Simulation summary

1. beta-divanadium hydride [C2/m]: N12 density of states N(E) averaged over approximately E_F ± 0.2 eV 0.746 states/eV per atom, mean Fermi speed 3.312 10⁵ m/s
2. MgPd2Al [Fm-3m]: r²SCAN+D3(BJ)-ATM density of states N(E) averaged over approximately E_F ± 0.2 eV 0.355 states/eV per atom, mean Fermi speed 9.793 10⁵ m/s, intraband plasma frequency ω_p (isotropic average) 8.259 eV, product of resistivity and electron mean free path, averaged over directions 7.694 10⁻¹⁶ Ω m²
3. W3V [P4/mmm]: vdW-DF (remark: doubtful) density of states N(E) averaged over approximately E_F ± 0.2 eV 0.416 states/eV per atom
4. TaTi2Ru [P4/mmm]: HISS density of states N(E) averaged over approximately E_F ± 0.2 eV 0.707 states/eV per atom, mean Fermi speed 4.287 10⁵ m/s